{"compound": "orthorhombic Ir3Zn5(221)", "space_group": "Cmmm, No. 65", "method": "DFT (r2SCAN)", "surface energy γ [J/m^2]": 1.51}
{"compound": "cubic Ni3InN(111)", "space_group": "Pm-3m, No. 221", "system": "non-spin-polarized", "method": "DFT (r2SCAN)", "surface energy γ [J/m^2]": 1.46}
{"compound": "orthorhombic Sr2P2O7(011)", "space_group": "Pnma, No. 62", "method": "r²SCAN+rVV10", "surface energy γ [J/m^2]": 0.73}
{"compound": "orthorhombic Ba2Sc2O5(010)", "space_group": "Pbam, No. 55", "method": "DFT (r2SCAN)", "surface energy γ [J/m^2]": 0.78}
{"compound": "monoclinic Li2ZnGeO4(011)", "space_group": "Pc, No. 7", "method": "DFT (r2SCAN)", "remark": "may be polar", "surface energy γ [J/m^2]": 0.97}
{"compound": "rhombohedral MgB9N(10-11)", "space_group": "R-3m, No. 166", "method": "DFT (r2SCAN)", "surface energy γ [J/m^2]": 2.78}
{"compound": "spinel Y2CdSe4(311)", "space_group": "Fd-3m, No. 227", "method": "DFT (r2SCAN)", "surface energy γ [J/m^2]": 0.63}
{"compound": "monoclinic Hg3SeS2(101)", "space_group": "Cc, No. 9", "method": "r²SCAN+rVV10", "surface energy γ [J/m^2]": 0.35}
{"compound": "Ni15PdSi8O32", "space_group": "C2/m", "system": "(11-1) surface", "method": "r²SCAN+U", "surface energy γ [J/m^2]": 1.64}
{"compound": "trigonal Hf6C(10-10)", "space_group": "P-31m, No. 162", "method": "DFT (r2SCAN)", "surface energy γ [J/m^2]": 1.82}
{"compound": "hexagonal Zr5AlSn3(11-22)", "space_group": "P6_3/mcm, No. 193", "method": "DFT (r2SCAN)", "surface energy γ [J/m^2]": 1.59}
{"compound": "trigonal K3V5O14(10-11)", "space_group": "P31m, No. 157", "method": "DFT (r2SCAN)", "remark": "may be polar", "surface energy γ [J/m^2]": 0.55}